Calculated properties

formula; case; theory; remark; Arrhenius activation energy of molecular desorption (250 °C) [eV]; log10 of the rate constant of molecular desorption in s⁻¹ (150 °C); log10 of the rate constant of molecular desorption in s⁻¹ (250 °C); log10 of the rate constant of molecular desorption in s⁻¹ (350 °C)
clean (110) facet of W; "bis(acetylacetonato)dioxomolybdenum adsorbed on a full inhibitor layer of aniline (bound by aniline → C6H6N* + ½ H2; 2.7 per nm²), 1.48 nm² of surface per supercell"; transition-state theory on rev-vdW-DF2//r2SCAN+rVV10; "not checked against measurements; with estimated vibrations"; 2.43; -6.1; -0.5; 3.2
model SiOCH: methylated a-SiO2, 2.8 Si-CH3 nm⁻², 1.4 OH nm⁻²; bis(N,N'-diisopropylacetamidinato)manganese adsorbed, 1.45 nm² of surface per supercell; transition-state theory on rev-vdW-DF2//r2SCAN+rVV10; "not checked against measurements; one patch of a glass that a learned potential made; the slab may have a lower form"; 0.95; 8.8; 11.0; 12.4